We ran MACE-MPA-0 (machine-learned potential) on ScNbO4 [C2/m] and found that its bulk modulus B is 138 GPa.
When Sn3Si2 [Imm2, No. 44] is calculated with DFT (PBEsol), the bulk modulus B is 56 GPa.
When HfNbCAl [P63mc, No. 186] is calculated with DFT (PBEsol), the bulk modulus B is 166 GPa.
We ran DFT (PBEsol) on Ir3Ga2Al [P4/mmm, No. 123] and found that its bulk modulus B is 245 GPa.
When HfAuCuIn [F-43m, No. 216] is calculated with DFT (PBEsol), the bulk modulus B is 143 GPa.
When Se4I4Br3Cl [P1, No. 1] is calculated with HSE06+D3(BJ), the bulk modulus B is 11 GPa.
When Tl6AsPO8 [P3, No. 143] is calculated with DFT (PBEsol), the bulk modulus B is 10 GPa.
We ran optB88-vdW on Sn2Se3 [R-3m, No. 166] and found that its bulk modulus B is 36 GPa.